ordered Hf$_{0.8}$Zr$_{0.2}$C (001) surface [I4/m, no. 87] by r²SCAN -> surface energy 1.84 J/m2
Sc-Mg-Au compound Sc$_5$MgAu$_6$ [Immm, no. 71], (100) slab by r2SCAN+rVV10 -> surface energy 1.38 J/m2
Ca$_3$Al$_2$O$_6$ (calcium aluminum oxide) [P1, no. 1], (010) slab by r²SCAN -> surface energy 1.20 J/m2
Y2TiN [Immm], (015) surface by r²SCAN -> surface energy 1.26 J/m2
Li-Ba-Pt compound Li$_2$BaPt$_3$ [P6/mmm, no. 191], (20$\bar{2}$1) slab by r²SCAN -> surface energy 1.05 J/m2
CsAuTe (cesium gold telluride) [Pmma, no. 51], (012) slab by r2SCAN+rVV10 -> surface energy 0.28 J/m2
Li$_2$PbO$_3$ (lithium lead oxide) [C2/c, no. 15], (13$\bar{3}$) slab by r²SCAN -> surface energy 0.68 J/m2
Cd$_2$ZnSe$_3$ (cadmium zinc selenide) [Imm2, no. 44], (130) slab by r²SCAN -> surface energy 0.49 J/m2